DFT results

At the HSE06 + SOC level, p-type carriers in Hf1 O3 Sr1 (Imma) shows a Seebeck coefficient α for a doping density of 1e+18/cm³ at 300 K of 711 μV K⁻¹, a Seebeck coefficient α for a doping density of 1e+19/cm³ at 300 K of 513 μV K⁻¹, a Seebeck coefficient α for a doping density of 1e+20/cm³ at 300 K of 321 μV K⁻¹ and a Seebeck coefficient α for a doping density of 1e+21/cm³ at 300 K of 161 μV K⁻¹.